Computed values

optB86b-vdW run on ZrTiS2Se2 (Cm) (remark: doubtful: it includes the strain energy of another functional's geometry) finished: E_mix (ref. ZrSSe and TiSSe, both P63mc) = 21.57 meV per atom